DFT results

cementite-type Cr$_3$C was studied in HSE12s, where its D(E) averaged from about 0.4 eV below to about 0.4 eV above E$_F$ equals 0.508 states/eV per atom.
Ge3C2 in Imm2 was studied in MS2, where its D(E) averaged from about 0.4 eV below to about 0.4 eV above E$_F$ equals 0.061 states/eV per atom.